NbMo2In9 (Fmmm) by WC (remark: doubtful: it includes the strain energy of another functional's geometry) → ΔE_mix vs. I4/mmm MoIn3 and I4/mmm NbIn3 4.053 meV/atom